Simulation summary

Task: estimate the PBEsol result for WRuN in P4/nmm (remark: without LO-TO splitting).
Answer: highest-frequency Γ mode without LO–TO splitting 640 cm-1